RuSi2 (Cmce) by DFT-r2SCAN -> clamped-ion dielectric permittivity ε(∞) 17.90, lowest optical phonon frequency at Γ 145 cm⁻¹, maximum zone-center phonon frequency with LO-TO splitting 475 cm⁻¹
NiAs-type ZrTe by r2SCAN+rVV10 -> average 700–1350 nm optical absorption per particle volume for a small spherical nanoparticle in water 5.4 μm² per μm³, average 400–700 nm optical absorption per particle volume for a small spherical nanoparticle in water 18.2 μm² per μm³
double perovskite Ba2ZnWO6 by derived from a calculation of effective masses (r2SCAN on HSE06's structure, without spin-orbit coupling) -> average effective mass m* of the heavier carrier relative to that of the lighter carrier, calculated with r²SCAN 1.49
Ca3Co(CN)3 (P63/m), temperature: 300 by DFT-r2SCAN -> κL along the highest-κ direction at 300 K (r2SCAN, BTE) 3.03 W/m-K, worst-direction phonon thermal conductivity kph at 300 K (Boltzmann transport, r2SCAN) 1.53 W/m-K, ratio of largest to smallest principal lattice thermal conductivity at 300 K from the phonon Boltzmann equation at the r²SCAN level 1.99, Tr(κL)/3 of the isotopically pure material at 300 K (BTE, r2SCAN functional) 2.04 W/m-K, average frequency-normalised phonon broadening at 300 K at the r2SCAN level 4.5 %, r2SCAN coherence fraction κC/(κP + κC) at 300 K 19 %
Pd2GaSb (Pmn21) by DFT (LDA) -> cell volume per atom 17.0 Å³ per atom
Li2PdSi (F-43m) by DFT-r2SCAN -> ΔEf -0.54 eV/atom
SrCaZnBiAs (Ima2) by DFT-HSE06 -> ΔEf -0.87 eV/atom
Y3TcRu2 (P-3m1) by DFT-r2SCAN -> ΔEf -0.08 eV/atom